1. isolated Pt adatom on Au(111) at an A step (square microfacet): transition-state theory on r2SCAN+rVV10 (remark: this method missed its lab check on barriers) hopping rate per path along the step edge, at its foot, at 25 °C 0.24 s⁻¹, hopping rate per path along the step edge, at its foot, at 100 °C 100 s⁻¹, hopping rate per path along the step edge, at its foot, at 250 °C 100000 s⁻¹, hopping rate per path along the step edge, at its foot, at 400 °C 4.7e+06 s⁻¹
2. a single Co adatom at an A step (with a square microfacet) of Rh(111): transition-state theory on r2SCAN+rVV10 with PBEsol's prefactor (remark: this method missed its lab check on barriers; the slab's magnetism may be an artefact) hopping rate per path along the step edge, at its foot, at 25 °C 1500 s⁻¹, hopping rate per path along the step edge, at its foot, at 100 °C 130000 s⁻¹, hopping rate per path along the step edge, at its foot, at 250 °C 2.1e+07 s⁻¹, hopping rate per path along the step edge, at its foot, at 400 °C 3.4e+08 s⁻¹
3. single Ni adatom at a close-packed step on the Cu(100) surface: transition-state theory on RPBE with r2SCAN+rVV10's prefactor (remark: the same calculation in r2SCAN+rVV10 missed its lab check on barriers) hopping rate per path along the step edge, at its foot, at 25 °C 410000 s⁻¹, hopping rate per path along the step edge, at its foot, at 100 °C 1.1e+07 s⁻¹, hopping rate per path along the step edge, at its foot, at 250 °C 4.7e+08 s⁻¹, hopping rate per path along the step edge, at its foot, at 400 °C 3.8e+09 s⁻¹
4. single Zr adatom at a close-packed step on the Ta(110) surface: transition-state theory on r2SCAN+rVV10 with PBEsol's prefactor (remark: this method missed its lab check on barriers; the slab's magnetism may be an artefact) hopping rate per path along the step edge, at its foot, at 25 °C 9.3e+06 s⁻¹, hopping rate per path along the step edge, at its foot, at 100 °C 1.1e+08 s⁻¹, hopping rate per path along the step edge, at its foot, at 250 °C 1.9e+09 s⁻¹, hopping rate per path along the step edge, at its foot, at 400 °C 9.1e+09 s⁻¹
5. one adsorbed tin atom at a step with a triangular microfacet (B type) on the (0001) surface of zinc: transition-state theory on RPBE with r2SCAN+rVV10's prefactor (remark: the same calculation in r2SCAN+rVV10 missed its lab check on barriers) hopping rate per path along the step edge, at its foot, at 25 °C 2e+09 s⁻¹, hopping rate per path along the step edge, at its foot, at 100 °C 7.3e+09 s⁻¹, hopping rate per path along the step edge, at its foot, at 250 °C 3.3e+10 s⁻¹
6. a single Bi adatom at a B step (with a triangular microfacet) of Pd(111): transition-state theory on r2SCAN+rVV10 with PBEsol's prefactor (remark: this method missed its lab check on barriers; the slab's magnetism may be an artefact) hopping rate per path along the step edge, at its foot, at 25 °C 200 s⁻¹, hopping rate per path along the step edge, at its foot, at 100 °C 19000 s⁻¹, hopping rate per path along the step edge, at its foot, at 250 °C 3.4e+06 s⁻¹, hopping rate per path along the step edge, at its foot, at 400 °C 6.1e+07 s⁻¹
7. one adsorbed iron atom at a step with a triangular microfacet (B type) on the (0001) surface of ruthenium: transition-state theory on RPBE with PBEsol's prefactor (remark: the same calculation in r2SCAN+rVV10 missed its lab check on barriers) hopping rate per path along the step edge, at its foot, at 25 °C 12000 s⁻¹, hopping rate per path along the step edge, at its foot, at 100 °C 570000 s⁻¹, hopping rate per path along the step edge, at its foot, at 250 °C 4.6e+07 s⁻¹, hopping rate per path along the step edge, at its foot, at 400 °C 5.2e+08 s⁻¹
8. one adsorbed cobalt atom at a step with a triangular microfacet (B type) on the (0001) surface of titanium: transition-state theory on PBEsol (remark: the same calculation in r2SCAN+rVV10 missed its lab check on barriers; the prefactor is assumed, and may be tenfold off) hopping rate per path along the step edge, at its foot, at 25 °C 8.1e+09 s⁻¹, hopping rate per path along the step edge, at its foot, at 100 °C 2.7e+10 s⁻¹, hopping rate per path along the step edge, at its foot, at 250 °C 1e+11 s⁻¹